{"formula": "Ba-Ir-In compound BaIrIn4", "sg": "Pmma", "case": "Hg at the In position (Hg_In) (next to 2 Ir), sublattice concentration 1/16", "xc": "r2SCAN meta-GGA", "a-axis length [Å]": 8.732, "unit-cell edge length b [Å]": 4.385, "c [Å]": 8.042, "average distance from the dopant site to its 2 nearest neighbors [Å]": 2.702, "volumetric strain based on volume per atom [%]": -0.026}